Calculated properties

DFT (r2SCAN) run on aluminum tantalum carbide (Al2TaC3) [P-3m1], (10-10)-plane biaxial strain: -1% (remark: without LO-TO splitting) finished: top optical phonon = 694 cm-1
DFT (r2SCAN) run on Ga4PBi3 [R3m] finished: density of states within about 0.2 eV of the Fermi level = 0.087 states/eV per atom